| formula | theory | lowest optical phonon at the zone centre (negative if imaginary) [cm⁻¹] |
|---|---|---|
| β-silver monoiodide | GFN1-xTB (tight binding) | 30.31 |